DFT-r2SCAN predicts that Ta6Mo5Co (Immm, #71) has a rigidity modulus of 99 GPa and an E of 260 GPa.
r²SCAN+D4 predicts that CdSb4Te7 (P-3m1) has a rigidity modulus of 17 GPa and an E of 43 GPa.
DFT-PBEsol predicts that SrAg4Cd (P-6m2, #187) has a rigidity modulus of 28 GPa and an E of 74 GPa.
DFT-r2SCAN gives cobalt pentlandite (Co9S8) a rigidity modulus of 72 GPa and an E of 180 GPa.
r²SCAN+rVV10 predicts that PbY2Te4 (C2/m, #12) has a rigidity modulus of 18 GPa and an E of 46 GPa.
DFT-r2SCAN predicts that CaCu4P2 (R-3m) has a rigidity modulus of 36 GPa and an E of 96 GPa.
DFT-r2SCAN predicts that Ti8ON4 (P-4m2, #115) has a rigidity modulus of 88 GPa and an E of 232 GPa.
DFT-r2SCAN gives Li2Mg3Ti6O16 (P21, #4) a rigidity modulus of 58 GPa and an E of 151 GPa.
DFT-PBEsol gives HfZrTi2Sb2 (I4mm, #107) a rigidity modulus of 50 GPa and an E of 133 GPa.
r²SCAN+rVV10 gives IrGeAs (Pmn21) a rigidity modulus of 115 GPa and an E of 282 GPa.
DFT-r2SCAN gives GdSeF (P4/nmm, #129) a rigidity modulus of 51 GPa and an E of 130 GPa.
r²SCAN+rVV10 gives Ta2NbTe6 (C2/m, #12) a rigidity modulus of 26 GPa and an E of 65 GPa.
r²SCAN+rVV10 gives Zn2GeSiP4 (I-4, #82) a rigidity modulus of 57 GPa and an E of 142 GPa.
DFT-r2SCAN gives Ag2HgGeS4 (Pna21, #33) a rigidity modulus of 15 GPa and an E of 42 GPa.
DFT-PBEsol predicts that ZnAlSbTe (R3m, #160) has a rigidity modulus of 26 GPa and an E of 68 GPa.
DFT-r2SCAN predicts that Mg5Cd6 (Cmmm) has a rigidity modulus of 16 GPa and an E of 44 GPa.
r²SCAN+rVV10 gives Bi2Ge3S6 (R3m) a rigidity modulus of 19 GPa and an E of 47 GPa.
DFT-r2SCAN predicts that CuHgInTe3 (C2221, #20) has a rigidity modulus of 18 GPa and an E of 49 GPa.
DFT-r2SCAN predicts that Sr3Ta4O12 (Im-3m, #229) has a rigidity modulus of 109 GPa and an E of 276 GPa.
DFT-r2SCAN gives Ba3SrMg4F16 (Cm, #8) a rigidity modulus of 34 GPa and an E of 87 GPa.
DFT-r2SCAN predicts that Lu2O3 (Ia-3) has a rigidity modulus of 75 GPa and an E of 195 GPa. As measured, Lu2O3 (Ia-3) has a shear modulus of 69.31 GPa (Mn2O3 type, polycrystal, 293 K, 96% dense, resonance) and a Young's modulus of 204 GPa.
r²SCAN+rVV10 gives AlZr6N4 (Cmcm, #63) a rigidity modulus of 115 GPa and an E of 289 GPa.
DFT-r2SCAN predicts that Hf2TaVN2 (P4mm) has a rigidity modulus of 142 GPa and an E of 358 GPa.
DFT-r2SCAN gives SmMoO4Cl (C2/m, #12) a rigidity modulus of 21 GPa and an E of 57 GPa.